Simulation summary

lone Nb adatom on a suspended h-BN sheet, one layer thick, with a tetravacancy of one N and its three neighbours, its 6 edge atoms replaced by O by RPBE on r2SCAN+rVV10 geometries (remark: the same calculation in r2SCAN+rVV10 missed its lab check; the top is a crossing of two electronic states) => saddle-point energy for permeation relative to the free atom 0.42 eV, energy at the top of the pass-through path measured from the adatom state on the pristine monolayer 0.88 eV
Zr + Tc system (two neutral atoms in free space), lowest-energy state found, with respect to the isolated atoms by scalar-relativistic MP2 (remark: not checked against measurements) => two-body interaction energy at 0.3 Å separation 10343.3 eV, two-body interaction energy at 0.6 Å separation 1404.8 eV, two-body interaction energy at 0.7 Å separation 840.5 eV, two-body interaction energy at 0.8 Å separation 508.7 eV, two-body interaction energy at 0.9 Å separation 302.6 eV, two-body interaction energy at 1 Å separation 178.4 eV
aqueous equilibrium [AsO2(OH)2]⁻ + C2H2O4 ⇌ [As(C2O4)(OH)4]⁻, ligand, in any protonation state: oxalate by PBE0-D3(BJ)/SMD//B3LYP-D4 with no outer waters (remark: not checked against measurements, and ωB97M-V/SMD's mean absolute error on binding constants is 8.1 log units) => decimal logarithm of the equilibrium constant K at 25 °C 4.7
short-circuited W(110)/Hf₀.₅Zr₀.₅O₂(001)/W(110) capacitor with a polar Pca2_1 film, 8 cation planes thick, ordered alloy, bcc W strained to fit the film, abrupt single-domain model, polarization counted from cubic fluorite, with 1/2 O removed and 1/2 N added for each outermost cation at its top interface, polarized toward the top interface by r2SCAN+rVV10 (remark: not checked against measurements) => electric field in the film perpendicular to the interfaces (positive in the polarisation direction) -1.6 MV/cm
a-Al₂O₃ (7.2 OH/nm²), reaction C4H4N* + H2 → pyrrole + H* at a full inhibitor layer of pyrrole (bound by pyrrole + OH* → C4H4N* + H2O; 2.7 per nm²), supercell area 1.11 nm², p_gas = 10 Pa by transition-state theory on r2SCAN+rVV10 (remark: this method missed its lab check on layers' densities and losses; a higher saddle may lie on the way; one patch of a glass that a learned potential made; the slab has a lower form) => common logarithm of the net per-site reaction rate in s⁻¹ at 150 °C, competition from other reactions ignored -17.3, common logarithm of the net per-site reaction rate in s⁻¹ at 250 °C, competition from other reactions ignored -13.5, common logarithm of the net per-site reaction rate in s⁻¹ at 350 °C, competition from other reactions ignored -11.0, common logarithm of the net per-site reaction rate in s⁻¹ at 450 °C, competition from other reactions ignored -9.2
hydroxylated monoclinic ZrO2(-111), with 4.5 bridging OH per nm², reaction SiMe3(NMe2) → SiMe3* + NMe2* (SiMe3(NMe2) = (dimethylamino)trimethylsilane), 1.33 nm² cell, gas at 10 Pa by transition-state theory on r2SCAN+rVV10 (remark: this method missed its lab check on sticking probabilities; includes a rearrangement of the surface; the product can fall back, so it assumes a further step that takes 1 s; the saddle may be that of another motion; with estimated vibrations) => common logarithm of the net per-site reaction rate in s⁻¹ at 150 °C, competition from other reactions ignored -6.8, common logarithm of the net per-site reaction rate in s⁻¹ at 250 °C, competition from other reactions ignored -8.4, common logarithm of the net per-site reaction rate in s⁻¹ at 350 °C, competition from other reactions ignored -9.6, common logarithm of the net per-site reaction rate in s⁻¹ at 450 °C, competition from other reactions ignored -10.5
Sn₅Ir₆B₂ (P6̄2m), after r2SCAN structural relaxation by HSE => ρλ along the a axis at constant λ 39.5 ×10⁻¹⁶ Ω m², product of bulk resistivity and electron mean free path for current along c, with constant mean free path 18.7 ×10⁻¹⁶ Ω m², ρλ (constant λ, from direction-averaged σ) 28.8 ×10⁻¹⁶ Ω m²
loss of a C atom from CCCCC* to the Al/Co-terminated CoAl(110) surface, leaving CCCC* + C* by rev-vdW-DF2 => TS bond distance of the cleaving C–C bond 1.91 Å, modulus of the imaginary harmonic frequency of the transition structure on a rigid slab 364 cm-1, Q_ads^TS (Bader, net) -3.30 e, ZPE difference between transition state and initial state -0.04 eV
low-density a-InGaZnO₄ (ρ = 5.24 g/cm³), O atom (neighbours In at 2.09 Å (which has 4 O), In at 2.20 Å (6 O), In at 2.28 Å (5 O), In at 2.33 Å (6 O); 3.49 Å from the defect) at an O vacancy (charge +1; the missing O was bonded to 1 In, 1 Ga and 1 Zn; nearest metals Ga at 1.7 Å, In at 2.2 Å, Zn at 3.0 Å, Zn at 3.4 Å and Zn at 3.8 Å) by r²SCAN (remark: not checked against measurements; a learned potential made the glass; this form is never the stable one in HSE06) => ¹⁷O isotropic hfcc -22.0 MHz, smallest-magnitude ¹⁷O A-tensor principal component -10.9 MHz, intermediate-magnitude principal value of the ¹⁷O hyperfine tensor -11.0 MHz, largest-magnitude principal component of the oxygen-17 hyperfine interaction -44.0 MHz
gas-phase reaction BMe3(OMe2) → BMe3 + Me2O by ωB97M(2)//PBE0-D3(BJ) (remark: this method missed its lab check) => enthalpy of bond dissociation at 298 K 23.1 kJ mol⁻¹
Ga-Zn-O in the amorphous phase (Ga:Zn at. ratio 5:1), Ga atom (bonded to 4 O; 3.09 Å from the defect) at an O vacancy (charge +2; the missing O was bonded to 2 Ga and 1 Zn; nearest metals Ga at 2.0 Å, Zn at 2.4 Å, Ga at 2.9 Å, Ga at 3.0 Å and Ga at 3.1 Å) by LAK on r2SCAN geometries (remark: such values missed their lab check; a learned potential made the glass; includes a lasting rearrangement of the glass) => ⁷¹Ga quadrupolar coupling constant C_Q 18.6 MHz
C₂H₆O₂(aq) ⇌ H⁺(aq) + C₂H₅O₂⁻(aq), ligand, in any protonation state: ethylene glycol by r2SCAN-D4/SMD//B3LYP-D4 with 12 explicit outer waters (remark: the method's mean absolute error on like measurements is 2.0 log units) => pKa (25 °C) 10.0